{"formula": "H₂O/Re(0001), clean surface", "case": "associative (non-dissociative) adsorption at 0.95 nm⁻²", "xc": "vdW-DF2", "shortest bond from adsorbate O to surface Re [Å]": 2.48}